Computed values

Task: estimate the harmonic transition-state theory on rev-vdW-DF2 result for CH2CNCH2* → CH2CN* + CH2* over the Si-terminated (011) facet of IrSi (b < a < c) (remark: this method missed its lab check on barriers).
Answer: log10 of the forward rate coefficient in s⁻¹ at 200 °C 4.5, log10 of the forward rate coefficient in s⁻¹ at 300 °C 6.1, log10 of the forward rate coefficient in s⁻¹ at 400 °C 7.3 and log10 of the reverse rate coefficient in s⁻¹ per surface site at 300 °C, for unit coverages of the reacting species 2.5

Q: What does harmonic transition-state theory on rev-vdW-DF2 give for the reaction Mo(CH2CCH2)* → Mo* + CH2CCH2* on Mo(321) (remark: this method missed its lab check on barriers)?
A: The log10 of the forward rate coefficient in s⁻¹ at 200 °C is 2.9, the log10 of the forward rate coefficient in s⁻¹ at 300 °C is 4.6, the log10 of the forward rate coefficient in s⁻¹ at 400 °C is 5.8 and the log10 of the reverse rate coefficient in s⁻¹ per surface site at 300 °C, for unit coverages of the reacting species is 4.5.

Task: estimate the RPBE//rev-vdW-DF2 result for AlH(CH3)2 on the Al-terminated (110) surface of Al3Ti (remark: the same calculation in rev-vdW-DF2 missed its lab check on binding energies; some starts fell apart, so it may be short-lived).
Answer: harmonic ΔG_ads at 200 °C, 10 Pa 0.56 eV, harmonic ΔG_ads at 300 °C, 10 Pa 0.83 eV and harmonic ΔG_ads at 400 °C, 10 Pa 1.10 eV

Task: estimate the r²SCAN + T-matrix and Boltzmann transport result for O on P's site in zinc-blende GaP (F-43m) (charge +1, no free-carrier scattering, 1e20 defects/cm³) (remark: this method missed its lab check on dopants that give free carriers).
Answer: lattice thermal conductivity κL at 300 K in the mass-only approximation for defect scattering 99.6 W/m·K

Q: What does PBE0-D3(BJ)/SMD//B3LYP-D4 give for the silicon nitride wet-etch step in which aqueous HF with H3PO4 breaks the Si-N bond of the model cluster Si(OH)3-N(SiH3)2 (3 further explicit waters, etchant at 1 mol/L, its parts already together, associative path) (remark: this method missed its lab check)?
A: The free energy of adduct intermediate IM3 with respect to the isolated reactants at 25 °C is 35.4 kJ mol⁻¹, the ΔG(isolated reactants → H-transfer TS4) at 25 °C is 41.7 kJ mol⁻¹, the relative Gibbs energy of intermediate 4 (adduct, 25 °C, separated reactants taken as zero) is 9.0 kJ mol⁻¹, the relative free energy ΔG of the Si–N bond-breaking transition state TS5 at 25 °C (separated reactants taken as zero) is 11.6 kJ mol⁻¹ and the Gibbs free energy change from the separated reactants to the product complex at 25 °C is -34.7 kJ mol⁻¹.

Q: What does ωB97X-D3(BJ) give for gaseous BCl2(OH2)⁻ (singlet, in loosely held pieces, anion of: aquadichloroboron)?
A: The minimum interatomic separation between B and Cl is 1.863 Å and the r(B-O) is 3.080 Å.

Q: What does r²SCAN+rVV10 give for amorphous Al2O3 bearing 7.2 OH per nm², with adsorbed BCl3 (coverage 0.90 per nm², intact) (remark: one small patch, and a learned potential made the glass; the surface is metastable, as it has a lower form; a bond of the surface opens)?
A: The Bader net charge on the adsorbed molecule or its fragments is -0.03 e and the VL shift upon adsorption is 0.83 eV.

Q: What does r2SCAN give for a Ga atom (neighbours O at 1.87, 1.87, 1.94 and 1.95 Å; H at 1.68 Å; nearest metal Ga at 2.83 Å; 1.68 Å from the defect) at an O vacancy holding two H (charge 0; as two H on metals; the missing O was bonded to 2 Ga and 2 Zn; nearest metals Zn at 1.8 Å, Ga at 2.0 Å, Ga at 2.1 Å, Zn at 2.3 Å and Ga at 3.3 Å) in amorphous ternary oxide containing gallium and zinc in a mole ratio of 5 to 1 (remark: not checked against measurements; a learned potential made the glass; with the core hole its sign may differ)?
A: The initial-state chemical shift of the Ga 1s binding energy from its mean in the defect-free film is 0.00 eV and the Ga 1s binding energy shift without final-state effects, relative to the same atom in the absence of the defect is 0.02 eV.